DFT results

compound  case  theory  remark  result
silicon dangling bond back-bonded to one silicon and two germanium atoms near the interface of HfO$_{2}$/SiO$_{2}$ on Si$_{0.75}$Ge$_{0.25}$(001) biaxially strained to match silicon  0.6 Å into the Si0.75Ge0.25 from interface 4, the lower (001) face of Si0.75Ge0.25 against SiO2, total charge 0, reaction: Si• + NH3 → Si-NH2 + H  r2SCAN+rVV10  one path at one site in one model; the bonds that change differ from those named; the released atom ends up bonded, not free; not checked against measurements  energy of the reaction-path starting point relative to the neutral dangling bond and NH$_{3}$ at infinite separation -0.34 eV; energy of the transition state with respect to the neutral dangling bond plus free NH$_{3}$ 0.90 eV; final-state energy on the reaction path, measured from the unreacted neutral dangling bond and isolated NH$_{3}$ 0.48 eV
As dangling-bond centre with one As, one Ga and one In neighbour near the interface of Al$_{2}$O$_{3}$ and As-terminated In$_{0.5}$Ga$_{0.5}$As(001)  1.4 Å into the In0.5Ga0.5As from interface 2, the lower As-terminated (001) face of In0.5Ga0.5As against Al2O3, total charge 0, reaction: As• + NH3 → As-NH2 + H  HISS  one path at one site in one model; the bonds that change differ from those named; the released atom ends up bonded, not free; not checked against measurements  energy of the reaction-path starting point relative to the neutral dangling bond and NH$_{3}$ at infinite separation -0.89 eV; energy of the transition state with respect to the neutral dangling bond plus free NH$_{3}$ 0.11 eV
silicon dangling bond with three silicon back bonds near the interface of HfO$_{2}$ on SiO$_{2}$/Si(001)  0.6 Å into the Si from interface 4, the lower (001) face of Si against SiO2, total charge 0, reaction: Si• + NH3 → Si-NH2 + H  r2SCAN+rVV10  one path at one site in one model; the released atom ends up bonded, not free; the bonds that change differ from those named; not checked against measurements  energy of the reaction-path starting point relative to the neutral dangling bond and NH$_{3}$ at infinite separation -0.44 eV; energy of the transition state with respect to the neutral dangling bond plus free NH$_{3}$ 0.89 eV
C dangling bond back-bonded to three Si atoms near the interface of SiO$_{2}$ on the polar (0001) and (000-1) faces of 4H-SiC  0.8 Å into the 4H-SiC from interface 2, the C face, (000-1), of 4H-SiC against SiO2, total charge 0, reaction: C• + NH3 → C-NH2 + H  LC-ωPBE  one path at one site in one model; not checked against measurements  energy of the reaction-path starting point relative to the neutral dangling bond and NH$_{3}$ at infinite separation -0.54 eV; energy of the transition state with respect to the neutral dangling bond plus free NH$_{3}$ 3.08 eV; final-state energy on the reaction path, measured from the unreacted neutral dangling bond and isolated NH$_{3}$ 1.70 eV